First-principles data

r²SCAN predicts that a neutral Ga interstitial in In5GaP2Sb4 (Pmm2) (24-atom cell, from the pure elements) (remark: doubtful) has a formation energy of 1.58 eV.